Simulation summary

compound  symmetry  system  theory  remark  result
BaMgAg$_2$In  I$\bar{4}$m2  cesium replacing barium (Cs$_{Ba}$), site fraction 1/5  HLE17  -  N(E) within ~0.4 eV of E$_F$ 0.541 states/eV per atom
MgZrAu6  C2/m  -  optPBE-vdW  -  N(E) within ~0.4 eV of E$_F$ 0.390 states/eV per atom
Ti$_5$In$_{11}$  P4mm  -  r²SCAN+SOC  -  N(E) within ~0.4 eV of E$_F$ 0.502 states/eV per atom
Ta$_6$AlGe  Pm$\bar{3}$  silicon replacing aluminum (Si$_{Al}$), site fraction 1/4  DFT-LDA  -  N(E) within ~0.4 eV of E$_F$ 1.036 states/eV per atom
AgBrCl  -  neutral chlorine vacancy defect (v$_{Cl}$) in a sheet, 36-site supercell  HSE  doubtful: the run may have ended in a false, metastable or unconverged electronic or spin state  N(E) within ~0.4 eV of E$_F$ 0.646 states/eV per atom
Ca$_2$Mg$_3$Zn  R$\bar{3}$m  gold replacing zinc (Au$_{Zn}$), site fraction 1/4  GGA-PBEsol  -  N(E) within ~0.4 eV of E$_F$ 0.656 states/eV per atom
Sc$_3$Fe$_8$Ga  R3m  platinum replacing iron (Pt$_{Fe}$) (site 2 of 4), Pt doping level: 12.5%  r²SCAN  -  N(E) within ~0.4 eV of E$_F$ 0.660 states/eV per atom; spin polarization ratio near the Fermi energy -28.51 %; total magnetization of the cell 13.96 Bohr magnetons; maximum site-projected spin moment 2.400 Bohr magnetons
YFeC  P4$_2$/mmc  zinc replacing iron (Zn$_{Fe}$), site fraction 1/8  r²SCAN  doubtful: the cells may be in different spin or electronic states, so their differences needn't come from the stated change  N(E) within ~0.4 eV of E$_F$ 0.476 states/eV per atom; spin polarization ratio near the Fermi energy -29.39 %; total magnetization of the cell 11.17 Bohr magnetons; maximum site-projected spin moment 2.366 Bohr magnetons
PtAlO$_4$  Pmmm  -  BEEF-vdW  -  N(E) within ~0.4 eV of E$_F$ 0.554 states/eV per atom
TiNbGaC  P6$_3$mc  aluminum replacing gallium (Al$_{Ga}$), Al doping level: 25%  r²SCAN  -  N(E) within ~0.4 eV of E$_F$ 0.324 states/eV per atom
HfNbCSn  P-3m1  neutral Hf vacancy, 32-atom cell  HSE  -  N(E) within ~0.4 eV of E$_F$ 0.303 states/eV per atom
Pt$_2$In$_3$  P$\bar{3}$m1  silver replacing platinum (Ag$_{Pt}$), Ag doping level: 5.56%  DFT-LDA  -  N(E) within ~0.4 eV of E$_F$ 0.258 states/eV per atom
Ti$_3$HfCN$_3$  Pm$\bar{3}$m  -  GGA-PBEsol  -  N(E) within ~0.4 eV of E$_F$ 0.369 states/eV per atom
Nb6Zn7  R-3m  Ta substituting for Nb (15-fold site), 1 in 24  HSE03  -  N(E) within ~0.4 eV of E$_F$ 0.500 states/eV per atom
ZrPd$_2$Cu  Pmmn  titanium replacing zirconium (Ti$_{Zr}$), site fraction 1/8  GGA-PBEsol  -  N(E) within ~0.4 eV of E$_F$ 0.446 states/eV per atom
ZrIrSn  P$\bar{6}$2c  indium replacing tin (In$_{Sn}$), site fraction 1/12  r²SCAN  -  N(E) within ~0.4 eV of E$_F$ 0.347 states/eV per atom
LaRhSn2  C2/m  -  vdW-DF-cx  -  N(E) within ~0.4 eV of E$_F$ 0.506 states/eV per atom
Sc$_2$TiPt$_9$  P4/mmm  -  rev-vdW-DF2  -  N(E) within ~0.4 eV of E$_F$ 0.518 states/eV per atom
Zr$_4$C$_2$SbS  P$\bar{6}$m2  neutral zirconium vacancy defect (v$_{Zr}$) (site 2 of 2), 32-site supercell  r²SCAN+SOC  -  N(E) within ~0.4 eV of E$_F$ 0.364 states/eV per atom
L12 MnPt3  Pm-3m  Ir substituting for Pt, 8.33% Ir  HSE  -  N(E) within ~0.4 eV of E$_F$ 0.498 states/eV per atom; spin polarization ratio near the Fermi energy 13.85 %; total magnetization of the cell 18.75 Bohr magnetons; maximum site-projected spin moment 4.284 Bohr magnetons
Pt$_2$Ni$_3$Cu$_5$  P$\bar{6}$m2  -  optB86b-vdW  -  N(E) within ~0.4 eV of E$_F$ 0.980 states/eV per atom
Nb$_2$NiAl$_3$  P6$_3$/mmc  -  r²SCAN  doubtful: the average over energy may be far from the value at the Fermi level itself, and can even change the other way  N(E) within ~0.4 eV of E$_F$ 0.455 states/eV per atom
Ta2AgCuAl2  Pm  Nb substituting for Ta (next to 2 Ag, 7 Al, 3 Cu and 4 Ta), 1 in 12  GGA-PBEsol  doubtful: the average over energy may be far from the value at the Fermi level itself, and can even change the other way  N(E) within ~0.4 eV of E$_F$ 0.657 states/eV per atom
Zn$_3$Al  P4/mmm  silver replacing zinc (Ag$_{Zn}$) (next to 4 Al and 8 Zn), site fraction 1/24  r²SCAN  -  N(E) within ~0.4 eV of E$_F$ 0.277 states/eV per atom
Hf$_2$Ti$_5$N$_7$  R$\bar{3}$m  lead replacing titanium (Pb$_{Ti}$) (site 3 of 3), Pb doping level: 20%  r²SCAN  -  N(E) within ~0.4 eV of E$_F$ 0.283 states/eV per atom
La$_{13}$Zn$_2$  P$\bar{1}$  -  vdW-DF-C09  -  N(E) within ~0.4 eV of E$_F$ 1.430 states/eV per atom
HfTi4NbN6  P3m1  neutral Hf-on-Ti antisite (site 1 of 4), 48-atom cell  vdW-DF3-opt2  -  N(E) within ~0.4 eV of E$_F$ 0.416 states/eV per atom
TaW3S7Se  Cm  Sb substituting for S (site 2 of 7), 1 in 14  HISS  -  N(E) within ~0.4 eV of E$_F$ 0.289 states/eV per atom
Zr$_2$TaSe$_6$  R$\bar{3}$  -  DFT-LDA  -  N(E) within ~0.4 eV of E$_F$ 0.405 states/eV per atom
Mg2Zn2S3Se  P4/mmm  -  AM05  -  N(E) within ~0.4 eV of E$_F$ 0.193 states/eV per atom; Hill-averaged shear modulus G$_H$ 51.43 GPa; Hill-averaged Young's modulus 126.7 GPa; c$_{11}$ 153.1 GPa; c$_{12}$ 37.93 GPa; c$_{13}$ 41.53 GPa
Ta2Nb3C4  C2/m  neutral Nb-on-Ta antisite, 27-atom cell  GAM  -  N(E) within ~0.4 eV of E$_F$ 0.335 states/eV per atom
Ti$_4$C$_2$SnPb  P2/m  -  BEEF-vdW  -  N(E) within ~0.4 eV of E$_F$ 0.661 states/eV per atom; excess enthalpy over a mechanical mixture of R$\bar{3}$m Ti$_2$CSn and R$\bar{3}$m Ti$_2$CPb 3.990 meV/atom